First-principles data

## Σ89 (994)[1-10] symmetric tilt grain boundary in bcc W
r2SCAN + Landauer transport results
remark: this method missed its lab check; may not be converged
specific resistance: 1.35 fΩ m²
average electron reflection coefficient: 52.9 %
conductance per area from the Landauer formula: 0.3908 ×10¹⁵ S/m²

## Σ3 (22-1)/(001)[1-10] asymmetric tilt grain boundary in L12 Al3Sc
r2SCAN + Landauer transport results
remark: this method missed its lab check on pure metals' clean boundaries
specific resistance: 1.41 fΩ m²
R̄ (incident from (22-1) grain): 43.5 %
R̄ (incident from (001) grain): 45.6 %
conductance per area from the Landauer formula: 0.3158 ×10¹⁵ S/m²

## hcp Ru(0001)–bcc Mo(110) contact, lowest-energy of 3 small configurations, bottom to top, 15:14 surface-cell matching, strain up to 1.4%, close-packed rows rotated 11° between crystals, ~25% of atoms randomly swapped between the two interface planes
r2SCAN + Landauer transport results
remark: this method missed its lab check on sharp joins of pure metals; the mixing is imposed, and needn't be stable
specific resistance: 0.788 fΩ m²
R̄ (incident from bottom Ru): 60.3 %
electron reflection coefficient R (mean), top Mo side incidence: 43.9 %
conductance per area from the Landauer formula: 0.6615 ×10¹⁵ S/m²

## fcc Cu(111) / 1 atomic plane of bcc Mo(110) / fcc Cu(111) junction, bottom/middle/top, surface cell ratio 10:8:10, ε_max = 1.1%, in-plane rotation of close-packed rows between adjacent crystals 6° (lower interface), 6° (upper interface), leads co-oriented
r2SCAN + Landauer transport results
remark: this method missed its lab check on sharp joins of pure metals; an idealized interface
specific resistance: 0.566 fΩ m²
average electron reflection coefficient: 38.6 %
conductance per area from the Landauer formula: 0.6817 ×10¹⁵ S/m²

## the fcc Cu(111) / 12 N atoms per nm² / fcc Cu(111) junction, listed from the bottom up, close-packed rows parallel, the two leads twinned
LAK + Landauer transport results
remark: the same calculation in r2SCAN missed its lab check on sharp joins of pure metals; an idealized interface; a lower structure may exist
specific resistance: 3.60 fΩ m²
average electron reflection coefficient: 80.1 %
conductance per area from the Landauer formula: 0.2226 ×10¹⁵ S/m²

## Σ59 (553)[1-10] symmetric tilt grain boundary in CsCl-type RhAl
r2SCAN + Landauer transport results
remark: this method missed its lab check on pure metals' clean boundaries
specific resistance: 3.91 fΩ m²
average electron reflection coefficient: 62.2 %
conductance per area from the Landauer formula: 0.1589 ×10¹⁵ S/m²

## Σ67 (337)[1-10] symmetric tilt grain boundary in rock-salt TaC
r2SCAN + Landauer transport results
remark: this method missed its lab check on pure metals' clean boundaries; may not be converged
specific resistance: 1.83 fΩ m²
average electron reflection coefficient: 66.6 %
conductance per area from the Landauer formula: 0.3650 ×10¹⁵ S/m²

## the Pd3Si-terminated Fe2P-type Pd2Si(0001) / 4 atomic planes of hcp Ru(0001) / Pd3Si-terminated Fe2P-type Pd2Si(0001) junction, listed from the bottom up, matched at 3:19:3 surface cells, strained by up to 3.3%, each crystal's close-packed rows turned from the last one's by 3° then 3°, the two leads aligned
PBEsol + Landauer transport results
remark: the same calculation in r2SCAN missed its lab check on sharp joins of pure metals; an idealized interface; may not be converged; a lower structure may exist
specific resistance: 3.80 fΩ m²
average electron reflection coefficient: 65.2 %
conductance per area from the Landauer formula: 0.1716 ×10¹⁵ S/m²

## asymmetric 46.4° grain boundary (12 -11 5)/(16 -3 -5) (Σ29) in fcc Rh
r2SCAN + Landauer transport results
remark: this method missed its lab check
specific resistance: 0.418 fΩ m²
R̄ (incident from (12 -11 5) grain): 48.1 %
R̄ (incident from (16 -3 -5) grain): 50.2 %
conductance per area from the Landauer formula: 1.177 ×10¹⁵ S/m²

## Ru2Al3 grain boundary (Os2Al3 structure type, asymmetric, 44°, planes (1 0 1)/(4 3 -5))
LAK + Landauer transport results
remark: the same calculation in r2SCAN missed its lab check on pure metals' clean boundaries
specific resistance: 2.47 fΩ m²
R̄ (incident from (1 0 1) grain): 53.4 %
R̄ (incident from (4 3 -5) grain): 56.3 %
conductance per area from the Landauer formula: 0.2218 ×10¹⁵ S/m²

## the hcp Ru(0001) / 3 atomic planes of N-terminated rock-salt TiN(111) / CsCl-type RuAl(110) junction, listed from the bottom up, matched at 12:10:6 surface cells, strained by up to 3.8%, each crystal's close-packed rows turned from the last one's by 27° then 21°
PBEsol + Landauer transport results
remark: the same calculation in r2SCAN missed its lab check on sharp joins of pure metals; an idealized interface
specific resistance: 2.85 fΩ m²
R̄ (incident from bottom Ru): 82.9 %
mean electron reflection probability for incidence from the upper RuAl: 79.1 %
conductance per area from the Landauer formula: 0.2843 ×10¹⁵ S/m²

## the Σ39 (752)[-111] symmetric tilt grain boundary in CsCl-type NiAl
PBEsol + Landauer transport results
remark: the same calculation in r2SCAN missed its lab check on pure metals' clean boundaries
specific resistance: 0.774 fΩ m²
average electron reflection coefficient: 44.8 %
conductance per area from the Landauer formula: 0.5787 ×10¹⁵ S/m²